{"formula": "MgCd4S5", "sg": "I-4", "xc": "G0W0 from r2SCAN", "calculated G0W0 band gap used for the scissor correction of the spectrum [eV]": 2.91, "calculated G0W0 band gap [eV]": 2.91}
{"formula": "Ca2GaIrO6", "sg": "P2_1/c", "xc": "Meep, on r2SCAN with the gap of HSE06", "wire-grid extinction ratio (ER) at λ = 365 nm [dB]": 8.7, "wire-grid transmission for the passed polarisation at 365 nm [%]": 80}